rev-vdW-DF2 gives the band of the Si-O stretch of OH bonded to Ru and Si (mixed with the motion of the slab's own bonds; bend of CH bonded to two C and Ru; one mode per cell) at the reacting site after the step O-H* + Ru(EtCp)(dmpd) → O-Ru(EtCp)* + Hdmpd (dmpd = 2,4-dimethylpentadienyl) on α-cristobalite SiO2(101) surface with 4.9 single silanol groups per nm² (cell area 1.6 nm²) (remark: the product may have lower forms) a mean length of the stretching bonds of 1.675 Å. rev-vdW-DF2 predicts that the band of the symmetric Si-C stretch of CH3 bonded to Si (one mode per cell) at the reacting site after the step SiMe3Cl → SiMe3* + Cl* on pristine Si(100) in the p(2×2) asymmetric-dimer structure (cell area 1.2 nm²) (remark: the product may have lower forms) has a mean length of the stretching bonds of 1.885 Å.